Simulation summary

antiperovskite Yb3SnO was studied in r²SCAN, where its heat of formation equals -1.78 eV per atom.
Within optB86b-vdW, PtSbTe (space group P2_13) is found to have a heat of formation of -0.38 eV per atom.